First-principles data

At the rev-vdW-DF2//r²SCAN+rVV10 level, the reaction BH2* → BH* + H* (decomposition of an adsorbed fragment; the group's H moves to a surface Si atom that is three or more bonds from its site, and its B atom bonds to a surface Si atom that is two bonds from its site) at the two atoms of one dimer (Si-BH2 and Si-H) on otherwise clean Si(001)-2×1 (2.36 nm² cell) (remark: not checked against measurements; a bare dimer is flat rather than buckled in some state; the surface rearranged as it relaxed) shows a reaction energy of -0.25 eV and a reaction energy (to the product, at the best site found) of -0.63 eV.
According to LAK on r²SCAN geometries, a Zn atom (neighbours O at 1.90, 1.94, 1.95 and 2.07 Å; nearest metal In at 2.97 Å; 4.34 Å from the defect) at interstitial H (charge 0; as H on metal; nearest metals Zn at 1.7 Å, In at 2.1 Å, Zn at 3.0 Å, Zn at 3.3 Å and In at 3.4 Å) in amorphous In-Zn oxide (In:Zn = 2:1) (remark: a learned potential made the glass; the structure isn't a minimum in HSE06; the isotropic part lacks core polarization; this form is never the stable one in HSE06) has an isotropic ⁶⁷Zn hyperfine coupling of -0.5 MHz, a principal ⁶⁷Zn hyperfine value (smallest in size) of -2.9 MHz, a principal ⁶⁷Zn hyperfine value (middle in size) of -4.8 MHz and a principal ⁶⁷Zn hyperfine value (largest in size) of 6.3 MHz.
At the HSE06 on r²SCAN geometries level, an O atom (bonded to 2 In and 2 Zn; 2.64 Å from the defect) at interstitial H (charge +1; as a hydroxyl; nearest metals Zn at 2.5 Å, In at 2.6 Å, Ga at 2.7 Å, In at 2.8 Å and Zn at 2.9 Å) in amorphous 1:1:4 indium-gallium-zinc oxide (remark: such values missed their lab check; a learned potential made the glass) shows a quadrupole coupling C_Q of ¹⁷O of 3.87 MHz.
At the harmonic transition-state theory on optB88-vdW//rev-vdW-DF2 level, the elementary step CH3N* → CH3* + N* over the TiN(100) facet terminated by both nitrogen and titanium (remark: the same calculation in rev-vdW-DF2 missed its lab check on barriers) shows a log10 of the forward rate constant in s⁻¹ (200 °C) of -15.5, a log10 of the forward rate constant in s⁻¹ (300 °C) of -10.7, a log10 of the forward rate constant in s⁻¹ (400 °C) of -7.3 and a log10 of the backward rate constant in s⁻¹ (300 °C, per site at unit coverages) of -0.4.